Relaxed structures from a DFT study of these cases:
- H2 adsorbed on amorphous MoO3 with 4.1 OH per nm² (a model of molybdenum's native oxide), carrying the product of O-H* + Ru(acac)3 → O-Ru(acac)2* + Hacac
- the reaction Ru(acac)2* + H2 → RuH(acac)* + Hacac on amorphous MoO3 with 4.1 OH per nm² (a model of molybdenum's native oxide), carrying the product of O-H* + Ru(acac)3 → O-Ru(acac)2* + Hacac

They can include metastable forms and reference structures, such as a clean host or a free molecule. Learned potentials proposed many of the starting structures, and made any amorphous part.

A slab (C10H19Mo24O79Ru, net moment 1 μB), relaxed in r2SCAN+rVV10 with the first 43 atoms held:
133
Lattice="13 0 0 -6.5 11.2583 0 0 0 32.5" pbc="T T F"
O -2.151 4.494 6
O -0.95 9.185 7.229
O 8.567 1.091 7.396
Mo -2.117 4.834 7.626
O -1.539 6.527 7.747
O 6.435 5.624 7.984
O 9.152 5.327 8.115
O -0.499 4.087 8.322
O 10.257 3.019 8.43
O 5.813 8.746 8.506
O 2.169 2.164 8.592
O 3.189 4.625 8.637
Mo -1.074 8.255 8.609
O 0.763 7.199 8.722
Mo 8.963 1.84 8.828
O 2.924 8.847 8.979
O 7.749 3.328 9.081
Mo 7.602 5.463 9.164
O -2.623 8.65 9.317
O 4.824 2.537 9.488
Mo 2.947 3.269 9.6
O 0.022 9.267 9.84
O 9.829 0.616 9.915
O -0.38 1.605 9.937
O 7.693 7.056 9.885
Mo 1.635 8.255 9.87
Mo -0.291 3.282 9.985
O -5.095 9.765 10.029
O 7.378 1.193 10.089
Mo 6.277 8.704 10.109
O -2.503 11.09 10.23
Mo 6.331 2.698 10.397
O 1.331 3.843 10.587
O 6.424 4.612 10.554
O -1.199 6.78 10.633
O 5.244 7.024 10.683
O 5.21 9.742 10.908
Mo -3.538 9.984 10.949
O 9.081 5.018 10.977
O -1.529 3.874 11.064
O 2.178 7.141 11.236
O 3.85 4.557 11.278
O 2.118 9.838 11.312
O 3.053 2.056 11.445
Mo 9.031 0.248 11.622
O 9.093 2.451 11.698
Mo 4.905 5.763 11.884
O -2.7 8.596 11.987
O 5.977 2.439 12.055
Mo 9.673 4.041 12.281
Mo -1.506 7.229 12.257
O 7.174 8.303 12.336
O -4.083 10.916 12.342
O 10.336 0.188 12.653
O 0.158 7.724 12.773
O 7.562 0.529 12.859
O -2.139 5.743 12.946
Mo 2.803 1.719 13.135
O 0.918 2.155 13.074
O 6.129 5.14 13.075
O 3.907 6.659 13.084
Mo 1.947 7.02 13.216
O 11.098 3.068 13.531
O 4.58 0.707 13.605
O 8.601 4.375 13.616
O 1.462 5.516 13.798
O 3.437 3.097 13.86
Mo 6.3 1.172 13.993
Mo 7.118 8.387 14.072
Mo -0.509 2.246 14.257
O -1.866 7.998 14.455
O 2.169 8.101 14.522
O 6.542 2.844 14.644
O 5.672 9.191 14.628
O 12.05 0.628 14.741
O 7.252 6.717 14.806
O -4.478 9.181 14.77
O 2.2 0.792 14.9
Mo 6.728 4.766 14.89
H -2.197 10.729 14.934
H 2.856 9.476 15.031
O 3.277 10.326 15.328
O 6.588 0.224 15.35
O -0.083 3.101 15.675
O 5.309 4.996 15.723
H 8.55 6.838 15.773
O -2.423 10.375 15.822
Mo -2.458 8.373 16.025
Mo 4.869 10.459 16.226
H -1.053 4.372 16.251
O 7.967 4.627 16.276
O -3.634 6.856 16.34
Mo -4.351 11.07 16.397
O -1.698 5.089 16.465
O -6.068 10.72 16.618
O -1.199 8.076 17.08
Mo 9.622 4.781 17.185
O 10.966 0.569 17.258
O 4.897 9.135 17.269
O -3.827 9.313 17.383
O 9.778 3.026 17.497
O 2.559 0.886 17.628
H -4.563 8.773 17.688
H 0.025 10.6 17.845
H 5.464 0.748 18.072
O 8.508 0.63 18.41
H 1.416 3.279 18.351
C 6.222 0.116 18.543
Ru 10.231 1.629 18.716
O 9.44 5.435 18.723
C 7.4 0.947 18.945
O -1.043 2.611 19.003
C 0.035 2.075 19.403
C 1.224 2.978 19.383
H -0.739 10.926 19.425
H 2.112 2.498 19.783
O 10.817 0.193 19.915
C 0.135 0.748 19.866
C 7.217 1.996 19.869
H 0.989 3.883 19.947
H 5.479 9.071 19.906
H 1.123 0.385 20.11
C 5.563 11.163 20.116
H 6.202 2.175 20.198
O 9.475 2.708 20.19
C 8.211 2.778 20.439
C 5.776 9.793 20.671
H 8.159 4.8 21.036
H 6.813 9.623 20.952
C 7.867 3.83 21.445
H 5.126 9.637 21.532
H 6.808 3.835 21.69
H 8.457 3.673 22.35

A slab (C10H21Mo24O79Ru, net moment 1 μB), relaxed in r2SCAN+rVV10 with the first 43 atoms held:
135
Lattice="13 0 0 -6.5 11.2583 0 0 0 32.5" pbc="T T F"
O -2.151 4.494 6
O -0.95 9.185 7.229
O 8.567 1.091 7.396
Mo -2.117 4.834 7.626
O -1.539 6.527 7.747
O 6.435 5.624 7.984
O 9.152 5.327 8.115
O -0.499 4.087 8.322
O 10.257 3.019 8.43
O 5.813 8.746 8.506
O 2.169 2.164 8.592
O 3.189 4.625 8.637
Mo -1.074 8.255 8.609
O 0.763 7.199 8.722
Mo 8.963 1.84 8.828
O 2.924 8.847 8.979
O 7.749 3.328 9.081
Mo 7.602 5.463 9.164
O -2.623 8.65 9.317
O 4.824 2.537 9.488
Mo 2.947 3.269 9.6
O 0.022 9.267 9.84
O 9.829 0.616 9.915
O -0.38 1.605 9.937
O 7.693 7.056 9.885
Mo 1.635 8.255 9.87
Mo -0.291 3.282 9.985
O -5.095 9.765 10.029
O 7.378 1.193 10.089
Mo 6.277 8.704 10.109
O -2.503 11.09 10.23
Mo 6.331 2.698 10.397
O 1.331 3.843 10.587
O 6.424 4.612 10.554
O -1.199 6.78 10.633
O 5.244 7.024 10.683
O 5.21 9.742 10.908
Mo -3.538 9.984 10.949
O 9.081 5.018 10.977
O -1.529 3.874 11.064
O 2.178 7.141 11.236
O 3.85 4.557 11.278
O 2.118 9.838 11.312
O 3.053 2.056 11.446
Mo 9.03 0.249 11.621
O 9.094 2.451 11.695
Mo 4.906 5.761 11.885
O -2.701 8.596 11.986
O 5.977 2.44 12.056
Mo 9.675 4.039 12.278
Mo -1.507 7.228 12.257
O 7.175 8.3 12.335
O -4.083 10.915 12.342
O 10.336 0.189 12.652
O 0.157 7.721 12.774
O 7.561 0.53 12.857
O -2.14 5.744 12.946
Mo 2.8 1.72 13.135
O 0.915 2.154 13.072
O 6.128 5.137 13.079
O 3.907 6.657 13.083
Mo 1.946 7.013 13.215
O 11.097 3.069 13.528
O 4.579 0.71 13.607
O 8.603 4.371 13.614
O 1.46 5.508 13.791
O 3.433 3.097 13.861
Mo 6.3 1.172 13.993
Mo 7.118 8.385 14.071
Mo -0.511 2.245 14.256
O -1.867 8.006 14.454
O 2.164 8.09 14.526
O 6.544 2.842 14.648
O 5.671 9.19 14.623
O 12.044 0.629 14.742
O 7.253 6.715 14.807
O -4.481 9.181 14.769
O 2.193 0.794 14.9
Mo 6.733 4.764 14.892
H -2.204 10.739 14.934
H 2.847 9.465 15.036
O 6.588 0.219 15.347
O 3.272 10.318 15.32
O -0.085 3.104 15.672
O 5.317 4.993 15.731
H 8.552 6.842 15.771
O -2.429 10.383 15.822
Mo -2.459 8.382 16.023
H -1.045 4.384 16.249
Mo 4.862 10.456 16.22
O 7.978 4.626 16.274
O -3.632 6.862 16.337
Mo -4.36 11.074 16.398
O -1.686 5.104 16.467
O -6.076 10.719 16.615
O -1.2 8.085 17.079
Mo 9.633 4.79 17.184
O 10.948 0.561 17.254
O 4.891 9.131 17.264
O -3.83 9.318 17.383
O 9.802 3.039 17.501
O 2.542 0.892 17.629
H 1.566 8.432 17.57
H -4.564 8.776 17.69
H 2.1 8.88 17.832
H 5.51 0.834 17.925
H -0.022 10.61 17.904
O 8.47 0.675 18.381
C 6.177 0.198 18.514
H 1.417 3.252 18.501
Ru 10.217 1.623 18.713
O 9.446 5.446 18.721
C 7.373 0.989 18.938
O -1.036 2.553 19.031
H -0.89 11.119 19.384
C 0.016 1.995 19.467
C 1.22 2.878 19.507
O 10.746 0.157 19.901
C 0.076 0.663 19.925
C 7.213 2.014 19.893
H 2.099 2.357 19.873
H 5.359 9.01 19.898
H 0.998 3.741 20.138
C 5.48 11.098 20.135
H 1.047 0.279 20.199
H 6.205 2.195 20.24
O 9.48 2.709 20.19
C 8.22 2.783 20.459
C 5.646 9.718 20.681
H 6.669 9.523 20.994
H 8.196 4.798 21.081
C 7.898 3.826 21.481
H 4.964 9.567 21.519
H 6.841 3.84 21.735
H 8.494 3.652 22.378

A slab (C10H21Mo24O79Ru, net moment 1 μB), relaxed in r2SCAN+rVV10 with the first 43 atoms held:
135
Lattice="13 0 0 -6.5 11.2583 0 0 0 32.5" pbc="T T F"
O -2.151 4.494 6
O -0.95 9.185 7.229
O 8.567 1.091 7.396
Mo -2.117 4.834 7.626
O -1.539 6.527 7.747
O 6.435 5.624 7.984
O 9.152 5.327 8.115
O -0.499 4.087 8.322
O 10.257 3.019 8.43
O 5.813 8.746 8.506
O 2.169 2.164 8.592
O 3.189 4.625 8.637
Mo -1.074 8.255 8.609
O 0.763 7.199 8.722
Mo 8.963 1.84 8.828
O 2.924 8.847 8.979
O 7.749 3.328 9.081
Mo 7.602 5.463 9.164
O -2.623 8.65 9.317
O 4.824 2.537 9.488
Mo 2.947 3.269 9.6
O 0.022 9.267 9.84
O 9.829 0.616 9.915
O -0.38 1.605 9.937
O 7.693 7.056 9.885
Mo 1.635 8.255 9.87
Mo -0.291 3.282 9.985
O -5.095 9.765 10.029
O 7.378 1.193 10.089
Mo 6.277 8.704 10.109
O -2.503 11.09 10.23
Mo 6.331 2.698 10.397
O 1.331 3.843 10.587
O 6.424 4.612 10.554
O -1.199 6.78 10.633
O 5.244 7.024 10.683
O 5.21 9.742 10.908
Mo -3.538 9.984 10.949
O 9.081 5.018 10.977
O -1.529 3.874 11.064
O 2.178 7.141 11.236
O 3.85 4.557 11.278
O 2.118 9.838 11.312
O 3.054 2.056 11.444
Mo 9.03 0.249 11.621
O 9.092 2.451 11.7
Mo 4.904 5.763 11.885
O -2.701 8.595 11.986
O 5.976 2.439 12.055
Mo 9.673 4.041 12.281
Mo -1.507 7.227 12.257
O 7.172 8.301 12.338
O -4.084 10.915 12.342
O 10.336 0.19 12.652
O 0.156 7.723 12.773
O 7.558 0.526 12.855
O -2.14 5.741 12.944
Mo 2.803 1.719 13.133
O 0.918 2.155 13.071
O 6.125 5.138 13.079
O 3.907 6.66 13.083
Mo 1.947 7.023 13.215
O 11.098 3.069 13.53
O 4.58 0.706 13.604
O 8.6 4.375 13.616
O 1.463 5.521 13.802
O 3.436 3.096 13.859
Mo 6.3 1.17 13.992
Mo 7.116 8.388 14.074
Mo -0.508 2.247 14.254
O -1.869 7.996 14.454
O 2.17 8.109 14.518
O 6.545 2.842 14.644
O 5.672 9.197 14.628
O 12.052 0.63 14.741
O 7.242 6.718 14.811
O -4.479 9.179 14.771
O 2.199 0.791 14.898
Mo 6.724 4.764 14.894
H -2.197 10.728 14.93
H 2.856 9.482 15.034
O 6.588 0.221 15.348
O 3.278 10.331 15.332
O -0.079 3.103 15.671
O 5.306 4.984 15.732
H 8.545 6.843 15.777
O -2.421 10.375 15.818
Mo -2.458 8.374 16.024
H -1.049 4.377 16.231
Mo 4.872 10.461 16.227
O 7.968 4.63 16.277
O -3.637 6.86 16.34
O -1.698 5.093 16.439
Mo -4.348 11.072 16.396
O -6.064 10.722 16.62
O -1.199 8.075 17.078
Mo 9.63 4.784 17.174
O 10.978 0.575 17.258
O 4.901 9.139 17.272
O -3.823 9.316 17.384
O 9.784 3.028 17.479
O 2.565 0.891 17.624
H -4.559 8.777 17.691
H 0.046 10.611 17.86
H 5.485 0.758 18.091
H 1.433 3.316 18.277
O 8.532 0.636 18.426
C 6.246 0.128 18.559
Ru 10.252 1.647 18.71
O 9.467 5.431 18.718
C 7.424 0.959 18.956
O -1.03 2.65 18.968
C 1.239 3.044 19.317
C 0.059 2.131 19.364
H -0.711 10.936 19.443
H 2.13 2.583 19.733
C 0.175 0.811 19.844
O 10.862 0.233 19.921
C 7.241 2.016 19.871
H 0.994 3.962 19.853
H 5.545 9.123 19.929
H 1.168 0.46 20.083
C 5.614 11.219 20.114
H 6.227 2.197 20.2
O 9.499 2.735 20.179
C 8.236 2.804 20.434
C 5.846 9.857 20.682
H 8.194 4.827 21.026
H 6.886 9.699 20.953
H -1.669 4.579 21.06
C 7.895 3.86 21.436
H -1.276 4.962 21.562
H 5.206 9.705 21.552
H 6.836 3.871 21.678
H 8.482 3.702 22.342

A slab (C10H19Mo24O79Ru, net moment 1 μB), relaxed in r2SCAN+rVV10 with the first 43 atoms held:
133
Lattice="13 0 0 -6.5 11.2583 0 0 0 32.5" pbc="T T F"
O -2.151 4.494 6
O -0.95 9.185 7.229
O 8.567 1.091 7.396
Mo -2.117 4.834 7.626
O -1.539 6.527 7.747
O 6.435 5.624 7.984
O 9.152 5.327 8.115
O -0.499 4.087 8.322
O 10.257 3.019 8.43
O 5.813 8.746 8.506
O 2.169 2.164 8.592
O 3.189 4.625 8.637
Mo -1.074 8.255 8.609
O 0.763 7.199 8.722
Mo 8.963 1.84 8.828
O 2.924 8.847 8.979
O 7.749 3.328 9.081
Mo 7.602 5.463 9.164
O -2.623 8.65 9.317
O 4.824 2.537 9.488
Mo 2.947 3.269 9.6
O 0.022 9.267 9.84
O 9.829 0.616 9.915
O -0.38 1.605 9.937
O 7.693 7.056 9.885
Mo 1.635 8.255 9.87
Mo -0.291 3.282 9.985
O -5.095 9.765 10.029
O 7.378 1.193 10.089
Mo 6.277 8.704 10.109
O -2.503 11.09 10.23
Mo 6.331 2.698 10.397
O 1.331 3.843 10.587
O 6.424 4.612 10.554
O -1.199 6.78 10.633
O 5.244 7.024 10.683
O 5.21 9.742 10.908
Mo -3.538 9.984 10.949
O 9.081 5.018 10.977
O -1.529 3.874 11.064
O 2.178 7.141 11.236
O 3.85 4.557 11.278
O 2.118 9.838 11.312
O 3.053 2.056 11.445
Mo 9.029 0.249 11.621
O 9.094 2.451 11.697
Mo 4.905 5.762 11.885
O -2.7 8.596 11.986
O 5.977 2.44 12.056
Mo 9.674 4.04 12.279
Mo -1.507 7.228 12.257
O 7.175 8.303 12.336
O -4.083 10.916 12.342
O 10.335 0.189 12.652
O 0.157 7.722 12.773
O 7.561 0.531 12.857
O -2.141 5.742 12.945
Mo 2.802 1.719 13.135
O 0.917 2.153 13.072
O 6.128 5.138 13.078
O 3.907 6.659 13.082
Mo 1.947 7.019 13.215
O 11.097 3.069 13.53
O 4.58 0.709 13.606
O 8.601 4.373 13.614
O 1.462 5.516 13.797
O 3.435 3.096 13.861
Mo 6.301 1.173 13.994
Mo 7.119 8.386 14.072
Mo -0.51 2.246 14.256
O -1.867 8 14.454
O 2.168 8.101 14.522
O 6.546 2.842 14.648
O 5.673 9.192 14.627
O 12.048 0.63 14.743
O 7.254 6.717 14.808
O -4.478 9.182 14.769
O 2.197 0.791 14.899
Mo 6.733 4.765 14.891
H -2.199 10.731 14.933
H 2.856 9.476 15.03
O 6.588 0.22 15.348
O 3.277 10.326 15.324
O -0.083 3.104 15.672
O 5.318 4.99 15.734
H 8.554 6.837 15.774
O -2.424 10.378 15.821
Mo -2.457 8.376 16.025
Mo 4.868 10.457 16.226
H -1.047 4.374 16.251
O 7.976 4.624 16.274
O -3.63 6.858 16.341
Mo -4.354 11.07 16.396
O -1.69 5.093 16.471
O -6.07 10.718 16.617
O -1.197 8.081 17.079
Mo 9.629 4.782 17.186
O 10.966 0.566 17.261
O 4.895 9.13 17.266
O -3.827 9.314 17.383
O 9.79 3.029 17.501
O 2.555 0.887 17.627
H -4.563 8.772 17.688
H 0.027 10.582 17.883
H 5.5 0.764 18.001
O 8.505 0.641 18.404
H 1.423 3.278 18.4
C 6.218 0.135 18.535
Ru 10.234 1.627 18.719
O 9.442 5.438 18.723
C 7.4 0.955 18.945
O -1.032 2.592 19.013
C 0.039 2.049 19.423
C 1.233 2.946 19.423
H -0.795 11 19.415
H 2.12 2.45 19.805
O 10.803 0.183 19.914
C 0.126 0.72 19.884
C 7.222 1.996 19.879
H 5.45 9.052 19.905
H 1.006 3.833 20.016
H 1.109 0.35 20.137
C 5.546 11.143 20.124
H 6.209 2.173 20.214
O 9.481 2.707 20.194
C 8.218 2.777 20.448
C 5.744 9.77 20.676
H 6.776 9.591 20.967
H 8.176 4.796 21.054
C 7.879 3.826 21.458
H 5.083 9.615 21.53
H 6.82 3.835 21.702
H 8.467 3.661 22.363

A slab (C10H19Mo24O79Ru, net moment 1 μB), relaxed in r2SCAN+rVV10 with the first 43 atoms held:
133
Lattice="13 0 0 -6.5 11.2583 0 0 0 32.5" pbc="T T F"
O -2.15 4.494 6
O -0.95 9.185 7.228
O 8.567 1.091 7.396
Mo -2.117 4.834 7.626
O -1.539 6.527 7.747
O 6.435 5.624 7.984
O 9.152 5.327 8.115
O -0.499 4.086 8.322
O 10.257 3.019 8.43
O 5.812 8.746 8.506
O 2.169 2.164 8.592
O 3.189 4.625 8.637
Mo -1.074 8.255 8.609
O 0.763 7.199 8.722
Mo 8.962 1.84 8.828
O 2.924 8.847 8.979
O 7.749 3.328 9.081
Mo 7.602 5.463 9.164
O -2.623 8.65 9.317
O 4.824 2.537 9.488
Mo 2.947 3.269 9.6
O 0.022 9.267 9.84
O 9.829 0.616 9.915
O -0.38 1.605 9.936
O 7.693 7.056 9.885
Mo 1.635 8.255 9.87
Mo -0.29 3.282 9.985
O -5.095 9.765 10.029
O 7.378 1.193 10.089
Mo 6.277 8.704 10.109
O -2.503 11.09 10.23
Mo 6.331 2.698 10.397
O 1.331 3.843 10.587
O 6.424 4.612 10.554
O -1.199 6.78 10.633
O 5.244 7.024 10.683
O 5.21 9.742 10.908
Mo -3.538 9.984 10.949
O 9.081 5.018 10.977
O -1.529 3.874 11.064
O 2.178 7.141 11.236
O 3.85 4.557 11.278
O 2.118 9.838 11.312
O 3.055 2.056 11.443
Mo 9.031 0.249 11.621
O 9.09 2.45 11.698
Mo 4.903 5.764 11.884
O -2.704 8.592 11.984
O 5.976 2.441 12.056
Mo 9.671 4.041 12.283
Mo -1.509 7.225 12.258
O 7.153 8.307 12.348
O -4.085 10.916 12.341
O 10.332 0.187 12.657
O 0.155 7.725 12.773
O 7.557 0.527 12.853
O -2.136 5.735 12.941
Mo 2.799 1.714 13.132
O 0.923 2.16 13.073
O 6.133 5.138 13.07
O 3.913 6.664 13.083
Mo 1.951 7.045 13.218
O 11.093 3.061 13.528
O 4.587 0.695 13.592
O 8.598 4.374 13.617
O 1.477 5.552 13.836
O 3.445 3.081 13.866
Mo 6.296 1.173 13.984
Mo 7.108 8.387 14.085
Mo -0.509 2.246 14.255
O -1.876 7.973 14.449
O 2.186 8.155 14.496
O 6.531 2.853 14.638
O 12.068 0.628 14.74
O 5.675 9.202 14.663
O 7.236 6.711 14.808
O -4.48 9.17 14.772
O 2.205 0.77 14.889
Mo 6.712 4.762 14.886
H -2.186 10.689 14.918
H 2.869 9.537 15.059
O 6.594 0.234 15.345
O 3.283 10.379 15.379
O -0.083 3.1 15.675
O 5.28 5.002 15.695
H 8.545 6.828 15.779
O -2.41 10.346 15.809
Mo -2.457 8.338 16.028
H -1.099 4.308 16.305
O 7.927 4.629 16.282
O -3.643 6.846 16.349
Mo 4.892 10.471 16.262
Mo -4.327 11.056 16.391
O -1.752 5.021 16.508
O -6.044 10.703 16.638
O -1.192 8.033 17.073
Mo 9.572 4.73 17.239
O 11.05 0.607 17.282
O 4.844 9.137 17.289
O -3.8 9.306 17.388
O 2.608 0.884 17.601
O 9.662 3.01 17.596
H -4.531 8.77 17.712
H 0.183 10.608 17.664
H 1.297 3.4 17.934
H 5.477 0.512 18.28
C -0.119 11.209 18.517
O 8.668 0.484 18.601
Ru 10.297 1.595 18.79
O 9.41 5.455 18.755
C 7.491 0.863 18.928
O -1.079 2.722 18.906
C 1.186 3.252 19.012
C 0.082 2.277 19.242
H -0.352 10.536 19.348
H 2.132 2.906 19.419
H 0.909 4.217 19.44
C 7.222 2.011 19.688
C 0.33 1.014 19.774
H 6.184 2.242 19.882
O 11.098 0.214 19.993
H 1.362 0.76 19.968
C 12.357 0.075 20.141
H 6.005 9.231 20.084
O 9.451 2.548 20.294
C 8.186 2.753 20.371
C 6.262 10.039 20.774
H 8.199 4.785 20.921
H -5.675 10.006 20.998
C 7.795 3.847 21.31
H 6.717 3.926 21.418
H 5.683 9.878 21.684
H 8.255 3.675 22.284

A slab (C5H13Mo24O77Ru, net moment 1 μB), relaxed in r2SCAN+rVV10 with the first 43 atoms held:
120
Lattice="13 0 0 -6.5 11.2583 0 0 0 32.5" pbc="T T F"
O -2.15 4.494 6
O -0.95 9.185 7.228
O 8.567 1.091 7.396
Mo -2.117 4.834 7.626
O -1.539 6.527 7.747
O 6.435 5.624 7.984
O 9.152 5.327 8.115
O -0.499 4.086 8.322
O 10.257 3.019 8.43
O 5.812 8.746 8.506
O 2.169 2.164 8.592
O 3.189 4.625 8.637
Mo -1.074 8.255 8.609
O 0.763 7.199 8.722
Mo 8.962 1.84 8.828
O 2.924 8.847 8.979
O 7.749 3.328 9.081
Mo 7.602 5.463 9.164
O -2.623 8.65 9.317
O 4.824 2.537 9.488
Mo 2.947 3.269 9.6
O 0.022 9.267 9.84
O 9.829 0.616 9.915
O -0.38 1.605 9.936
O 7.693 7.056 9.885
Mo 1.635 8.255 9.87
Mo -0.29 3.282 9.985
O -5.095 9.765 10.029
O 7.378 1.193 10.089
Mo 6.277 8.704 10.109
O -2.503 11.09 10.23
Mo 6.331 2.698 10.397
O 1.331 3.843 10.587
O 6.424 4.612 10.554
O -1.199 6.78 10.633
O 5.244 7.024 10.683
O 5.21 9.742 10.908
Mo -3.538 9.984 10.949
O 9.081 5.018 10.977
O -1.529 3.874 11.064
O 2.178 7.141 11.236
O 3.85 4.557 11.278
O 2.118 9.838 11.312
O 3.054 2.056 11.442
Mo 9.024 0.25 11.618
O 9.085 2.452 11.7
Mo 4.909 5.76 11.883
O -2.706 8.591 11.978
O 5.977 2.441 12.057
Mo 9.673 4.041 12.281
Mo -1.507 7.229 12.257
O 7.15 8.296 12.329
O -4.082 10.919 12.34
O 10.329 0.192 12.649
O 0.16 7.717 12.771
O 7.55 0.519 12.858
O -2.14 5.743 12.944
Mo 2.794 1.721 13.132
O 0.921 2.184 13.062
O 6.13 5.129 13.085
O 3.912 6.654 13.079
Mo 1.945 7.013 13.214
O 11.093 3.069 13.526
O 4.587 0.699 13.603
O 8.604 4.377 13.618
O 1.468 5.507 13.793
O 3.451 3.086 13.859
Mo 6.297 1.169 13.993
Mo 7.096 8.382 14.066
Mo -0.51 2.242 14.245
O -1.864 8.021 14.429
O 2.172 8.09 14.522
O 6.554 2.856 14.641
O 5.652 9.177 14.628
O 12.058 0.614 14.688
O -4.502 9.185 14.748
O 7.249 6.704 14.795
O 2.183 0.792 14.879
Mo 6.74 4.754 14.894
H -2.215 10.742 14.918
H 2.842 9.486 15.022
O 3.248 10.344 15.31
O 6.594 0.244 15.361
O -0.102 3.07 15.685
O 5.313 4.996 15.71
H 8.559 6.836 15.706
O -2.441 10.384 15.803
Mo -2.461 8.386 16.002
Mo 4.836 10.495 16.218
H -1.089 4.329 16.276
O 7.958 4.641 16.289
O -3.631 6.864 16.282
Mo -4.373 11.07 16.382
O -1.722 5.064 16.461
O -6.09 10.717 16.596
O -1.211 8.063 17.056
O 10.973 0.634 17.192
Mo 9.611 4.85 17.242
O 4.843 9.191 17.292
O -3.838 9.314 17.359
O 2.514 0.897 17.605
O 9.76 3.143 17.738
H -4.563 8.767 17.682
H 1.427 3.431 18.274
O 9.491 5.651 18.711
Ru 10.373 1.75 18.886
O -0.956 2.725 19.047
C 1.314 3.107 19.311
C 0.148 2.178 19.402
H 2.231 2.628 19.637
H 5.724 9.144 19.784
O 11.009 0.237 19.916
C 0.295 0.861 19.856
H 1.112 3.995 19.913
H 1.302 0.53 20.064
C 5.761 11.223 20.093
H 9.808 2.524 20.152
C 6.028 9.838 20.574
H 7.077 9.685 20.814
H 5.411 9.621 21.446
